Computed values

Crystal, Space group, System, Theory, Remark, Result
monoclinic B3Be2C2N7, Cm, -, the Bethe-Salpeter equation (on r²SCAN's bands), -, BSE-calculated electron–hole binding energy of the lowest-lying spin-singlet exciton 0.537 eV; exciton singlet–triplet splitting 409.2 meV; oscillator strength of the first bright exciton along its strongest polarization direction 8.5 per nm³; total oscillator strength of the lowest bright exciton 2.84 per nm³; splitting between the lowest singlet and the first non-dark singlet 0.000 meV; splitting between the lowest singlet and the lowest bright exciton 0.000 meV
(010)-oriented orthorhombic C4Na5S2 surface, Cmcm, another termination, r2SCAN, -, surface formation energy 0.33 J/m^2
triclinic Co7O8, P1, -, r²SCAN+U, the magnetic order is undecided, magnetization M 0.03 μB/atom
tetragonal Ir2NiO6, P4_2/mnm, -, LDA, -, magnetization M 0.00 μB/atom
tetragonal Al2BaGe2, I4/mmm, -, PBEsol, -, ρ 4.98 g/cm³; D(EF) 0.19 per eV per atom
Zr3Ag, Fm-3m, -, "a learned potential, harmonic, on a structure that the potential relaxed and DFT didn't", -, "lowest Γ-point optical phonon frequency from a machine-learned potential (negative if imaginary) 135 cm^-1; highest zone-centre mode wavenumber from an ML force field neglecting LO/TO splitting 159 cm^-1; lowest phonon frequency at cell-doubling wavevectors from a machine-learning potential (negative if imaginary) 58 cm^-1; frequency of the most unstable phonon mode with a machine-learned interatomic potential (negative, or 0 if all modes are stable) 0 cm^-1; maximum phonon frequency (machine-learning potential) 166 cm^-1; average phonon frequency from a machine-learning interatomic potential 118 cm^-1"
CaNiCo2O6, P-31m, temperature: 300, r²SCAN+rVV10, -, r2SCAN BTE lattice thermal conductivity along c at room temperature 8.98 W/m·K
monoclinic Ga2O9Tb4, P2_1/c, -, HSE06, 4f levels left out, computed bandgap energy 5.14 eV